We ran rev-vdW-DF2 on an ordered monolayer of the amine C6H7N (R-NH2 → RNH2*, R = phenyl) on bare Rh(111) substrate (remark: this kind of calculation missed its lab check; at one density or more, not every molecule is bonded to the surface) and found that its most stable coverage by energy per molecule (among 3.22, 4.02 and 4.6) is 3.22 molecules/nm².

We ran optB88-vdW on rev-vdW-DF2 geometries on an ordered monolayer of the amine C18H39N (R-NH2 → RNH2*, R = octadecyl) on bare tetragonal W2N(001), of the β-Mo2N type (remark: this kind of calculation missed its lab check) and found that its molecular surface concentration (3.64 or 5.46, whichever has the lower energy per molecule) is 3.64 molecules/nm².

When an ordered monolayer of the thiol C10H5F17S (R-SH → RS* + H*, R = 1H,1H,2H,2H-perfluorodecyl, H* on a surface anion) on bare (001)-oriented monoclinic ZrO₂ surface is calculated with r²SCAN+rVV10 on rev-vdW-DF2 geometries (remark: this kind of calculation missed its lab check; at one density or more, includes a rearrangement of the surface), the most stable coverage by energy per molecule (among 1.86, 2.48 and 3.73) is 1.86 molecules/nm².

We ran BEEF-vdW on rev-vdW-DF2 geometries on an ordered monolayer of the carboxylic acid C13H23F3O2 (R-COOH → RCOO* + H*, R = 12,12,12-trifluorododecyl, H* on a surface anion) on bare (001)-oriented monoclinic HfO₂ surface (remark: this kind of calculation missed its lab check; at one density or more, includes a rearrangement of the surface) and found that its molecular surface concentration (2.53 or 3.79, whichever has the lower energy per molecule) is 2.53 molecules/nm².

When an ordered monolayer of the phosphonic acid C11H23O3P (R-PO(OH)2 → RPO3H* + ½ H2, R = undec-10-enyl) on bare Al(111) substrate is calculated with r²SCAN+rVV10 on rev-vdW-DF2 geometries (remark: this kind of calculation missed its lab check), the most stable coverage by energy per molecule (among 3.63, 4.15 and 4.84) is 3.63 molecules/nm².

When an ordered monolayer of the phosphonic acid C12H27O3P (R-PO(OH)2 → RPO3H* + ½ H2, R = dodecyl) on unmodified NiAl (110) surface is calculated with BEEF-vdW on rev-vdW-DF2 geometries (remark: this kind of calculation missed its lab check), the molecular surface concentration (3.46 or 4.33, whichever has the lower energy per molecule) is 4.33 molecules/nm².

When an ordered monolayer of the phosphonic acid C12H24F3O3P (R-PO(OH)2 → RPO3H* + ½ H2, R = 12,12,12-trifluorododecyl) on bare Ta(110) substrate is calculated with r²SCAN+rVV10 on rev-vdW-DF2 geometries (remark: this kind of calculation missed its lab check), the most stable coverage by energy per molecule (among 3.26, 3.72 and 4.35) is 3.26 molecules/nm².

When an ordered monolayer of the carboxylic acid C13H26O2 (R-COOH → RCOO* + ½ H2, R = dodecyl) on bare Nb(110) is calculated with r²SCAN+rVV10 on rev-vdW-DF2 geometries (remark: this kind of calculation missed its lab check; at one density or more, a carboxylate has bent over, and binds through its carbon too), the most stable coverage by energy per molecule (among 3.72, 4.34 and 5.21) is 3.72 molecules/nm².

We ran rev-vdW-DF2 on an ordered monolayer of the alcohol C18H38O (R-OH → RO* + H*, R = octadecyl, H* on a surface anion) on bare tetragonal SrTiO3(001), SrO-ended (remark: this kind of calculation missed its lab check) and found that its molecular surface concentration (3.3 or 4.95, whichever has the lower energy per molecule) is 3.30 molecules/nm².

We ran BEEF-vdW on rev-vdW-DF2 geometries on an ordered monolayer of the phosphonic acid C12H27O3P (R-PO(OH)2 → RPO3H* + H*, R = dodecyl, H* on a surface anion) on pristine α-Al₂O₃(1-102) (remark: this kind of calculation missed its lab check; at one density or more, protons moved, so the layer isn't quite the equation's product) and found that its molecular surface concentration (2.74 or 4.11, whichever has the lower energy per molecule) is 2.74 molecules/nm².

When an ordered monolayer of the carboxylic acid C5H10O2 (R-COOH → RCOO* + H*, R = butyl, H* on a surface anion) on bare hex-La₂O₃(0001) is calculated with rev-vdW-DF2 (remark: this kind of calculation missed its lab check; at one density or more, includes a rearrangement of the surface), the most stable coverage by energy per molecule (among 2.99, 3.74 and 4.99) is 3.74 molecules/nm².

When an ordered monolayer of the alcohol C10H5F17O (R-OH → RO* + ½ H2, R = 1H,1H,2H,2H-perfluorodecyl) on unmodified RuAl (110) surface is calculated with optB88-vdW on rev-vdW-DF2 geometries (remark: this kind of calculation missed its lab check; r2SCAN+rVV10's magnetism here may be an artefact), the most stable coverage by energy per molecule (among 2.28, 2.66 and 3.19) is 3.19 molecules/nm².

We ran rev-vdW-DF2 on an ordered monolayer of the sulfonic acid C8H18O3S (R-SO3H → RSO3* + ½ H2, R = octyl) on bare Ni(111) (remark: this kind of calculation missed its lab check) and found that its most stable coverage by energy per molecule (among 3.21, 3.85 and 4.81) is 3.21 molecules/nm².

We ran optB88-vdW on rev-vdW-DF2 geometries on an ordered monolayer of the thiol C12H10S (R-SH → RS* + ½ H2, R = biphenyl-4-yl) on bare Co(0001) substrate (remark: this kind of calculation missed its lab check) and found that its most stable coverage by energy per molecule (among 3.17, 3.81 and 4.76) is 3.17 molecules/nm².

When an ordered monolayer of the alkene C13H24 (Si-H* + R-CH=CH2 → Si-CH2CH2R*, R = undec-10-enyl) on H-passivated Si(111) surface with one H per top-layer Si is calculated with rev-vdW-DF2 (remark: this kind of calculation missed its lab check), the most stable coverage by energy per molecule (among 3.13, 3.91 and 5.21) is 3.91 molecules/nm².

When an ordered monolayer of the phosphonic acid C11H26NO3P (R-PO(OH)2 → RPO3H* + ½ H2, R = 11-aminoundecyl) on bare Cu(100) is calculated with BEEF-vdW on rev-vdW-DF2 geometries (remark: this kind of calculation missed its lab check; at one density or more, a proton has passed between the heads, so the equation gives their average form), the most stable coverage by energy per molecule (among 3.94, 4.51 and 5.26) is 4.51 molecules/nm².

We ran rev-vdW-DF2 on an ordered monolayer of C6H6O (R-OH → RO* + ½ H2, R = phenyl) on bare Pt(111) substrate (remark: this kind of calculation missed its lab check) and found that its most stable coverage by energy per molecule (among 3.75, 4.28 and 5) is 3.75 molecules/nm².

We ran rev-vdW-DF2 on an ordered monolayer of the carboxylic acid C7HF5O2 (R-COOH → RCOO* + H*, R = pentafluorophenyl, H* on a surface anion) on bare TiO₂(110) in the rutile structure (remark: this kind of calculation missed its lab check; sensitive to the slab's thickness) and found that its most stable coverage by energy per molecule (among 2.09, 2.61 and 3.49) is 2.09 molecules/nm².

We ran BEEF-vdW on rev-vdW-DF2 geometries on an ordered monolayer of the carboxylic acid C7HF5O2 (R-COOH → RCOO* + ½ H2, R = pentafluorophenyl) on bare Ru(0001) substrate (remark: this kind of calculation missed its lab check) and found that its most stable coverage by energy per molecule (among 2.65, 3.17 and 3.97) is 3.97 molecules/nm².

We ran BEEF-vdW on rev-vdW-DF2 geometries on an ordered monolayer of the thiol C10H5F17S (R-SH → RS* + H*, R = 1H,1H,2H,2H-perfluorodecyl, H* on a surface anion) on bare (010) facet of the β polymorph of Ga₂O₃ (remark: this kind of calculation missed its lab check) and found that its molecular surface concentration (1.46 or 2.91, whichever has the lower energy per molecule) is 1.46 molecules/nm².

When an ordered monolayer of the amine C8H19N (R-NH2 → RNH2*, R = octyl) on bare Pd(111) substrate is calculated with r²SCAN+rVV10 on rev-vdW-DF2 geometries (remark: this kind of calculation missed its lab check; r2SCAN+rVV10's magnetism here may be an artefact), the most stable coverage by energy per molecule (among 3.81, 4.36 and 5.09) is 3.81 molecules/nm².

When an ordered monolayer of the phosphonic acid C8H19O3P (R-PO(OH)2 → RPO3H* + ½ H2, R = octyl) on bare CoSi2(111), ending in a Si-Co-Si trilayer is calculated with r²SCAN+rVV10 on rev-vdW-DF2 geometries (remark: this kind of calculation missed its lab check; at one density or more, a packing that reacted further is lower, so the layer may not last; at one density or more, a proton has passed between the heads, so the equation gives their average form; at one density or more, includes a rearrangement of the surface), the molecular surface concentration (3.28 or 4.1, whichever has the lower energy per molecule) is 4.10 molecules/nm².

We ran rev-vdW-DF2 on an ordered monolayer of the alcohol C10H5F17O (R-OH → RO* + H*, R = 1H,1H,2H,2H-perfluorodecyl, H* on a surface anion) on bare rutile SnO2(110) (remark: this kind of calculation missed its lab check; sensitive to the slab's thickness) and found that its most stable coverage by energy per molecule (among 1.86, 2.33 and 3.11) is 1.86 molecules/nm².

When an ordered monolayer of the phosphonic acid C8H19O3P (R-PO(OH)2 → RPO3H* + H*, R = octyl, H* on a surface anion) on unmodified GaN (10-10) surface is calculated with BEEF-vdW on rev-vdW-DF2 geometries (remark: this kind of calculation missed its lab check; at one density or more, protons moved, so the layer isn't quite the equation's product), the most stable coverage by energy per molecule (among 2.43, 3.04 and 4.06) is 3.04 molecules/nm².